Simulation summary

At the rev-vdW-DF2 level, an ordered monolayer of the carboxylic acid C12H25NO2 (R-COOH → RCOO* + H*, R = 11-aminoundecyl, H* on a surface anion) on pristine (101) face of TiO2 in the anatase structure (grafting density 3.45 molecules/nm², 2 per simulation cell) (remark: this kind of calculation missed its lab check; such changes were mostly too negative) shows a surface-dipole contribution to the work function change on coating (vacuum-level step, no band bending) of -1.08 eV.